DFT results

According to DFT-PBEsol, a neutral silicon-site vacancy (site 4 of 4) in ordered Ge0.3Si0.7 (space group #119) (50-atom supercell, Si-rich conditions) has a formation energy of 2.6 eV.
At the r2SCAN+rVV10 level, neutral copper at an interstitial site in Cs2CaCd2S4 (space group #12) (pure-element reservoirs, 36-atom supercell) shows a formation energy of 2.3 eV.
According to DFT-PBEsol, a neutral arsenic antisite on the silicon site (site 2 of 3) in a sheet of SiAs (36-atom supercell, As-rich conditions) has a formation energy of 1.1 eV.
According to r2SCAN+D3(BJ), a neutral boron antisite on the sulfur site in Nb4B2SnS (space group #187) (pure-element reservoirs, 32-atom supercell) has a formation energy of 2.5 eV.
According to DFT-r2SCAN, a neutral arsenic-site vacancy (site 7 of 8) in ordered In0.5Ga0.375Al0.125As (space group #6) (pure-element reservoirs, 32-atom supercell) has a formation energy of 3.0 eV.
At the DFT-r2SCAN level, a neutral H interstitial in Zr3C2 (space group R-3m) (35-atom cell, C-rich) shows a formation energy of -0.8 eV.
At the DFT-PBEsol level, a neutral vanadium antisite on the molybdenum site in a sheet of MoVS4 (pure-element reservoirs, 36-atom supercell) shows a formation energy of 0.0 eV.
According to MACE-MPA-0 (machine-learned potential), a neutral tellurium-site vacancy (site 1 of 4) in VTe2 (space group #187) (36-atom supercell, Te-rich conditions) (remark: doubtful: it includes the strain energy of another functional's geometry) has a formation energy of 0.5 eV.